Formula; System; Theory; Remark; O K-edge absorption intensity at the top of peak 1 of 4 (as a cross section) [Mb]; Oxygen K-edge photoabsorption cross section at peak 2 of 4 [Mb]; Maximum cross-section of the 3rd of 4 peaks in the O K-edge absorption spectrum [Mb]; σ_peak (O K-edge, peak 4 of 4) [Mb]
non-crystalline InGaZnO4; "O atom (neighbours Ga at 1.87 Å (which has 4 O), Zn at 1.89 Å (4 O), Zn at 1.96 Å (4 O); 2.54 Å from the defect) at an O vacancy (charge 0; the missing O was bonded to 1 In and 3 Zn; nearest metals In at 1.6 Å, Zn at 1.8 Å, Zn at 2.2 Å, Zn at 2.6 Å and In at 3.2 Å), convolved with a 1 eV broadening function, energies calibrated on the observed peak of ZnO"; LAK with a full core hole on r2SCAN geometries; "not checked against measurements; a learned potential made the glass"; 1.05; 0.61; 0.55; 0.48